With r2SCAN+rVV10, we obtain for GaCl3 adsorbed on Si(100)-(2×1), with one Cl on each dimer atom (coverage 0.85 per nm², intact) a shortest adsorbate–surface Ga–Cl distance of 2.80 Å and a largest Δd(Ga-Cl) on adsorption of 0.016 Å.

With r2SCAN+rVV10, we obtain for GaMe3 adsorbed on chlorinated monoclinic HfO2(-111), with 2.3 terminal Cl and 6.9 bridging Cl per nm² (coverage 0.76 per nm², intact) a shortest adsorbate–surface Ga–Cl distance of 2.81 Å and a largest Δd(Ga-C) on adsorption of 0.014 Å.